Calculated properties

W2MoVTe8 (space group P3m1), neutral Te vacancy defect (Va_Te) (site 2 of 8), periodic cell with 36 atoms by HSE06 => calculated widest gap near the Fermi level 0.555 eV, calculated gap between filled and empty levels 0.555 eV, net spin moment of the cell 5 μB, largest spin moment on one atom 2.162 μB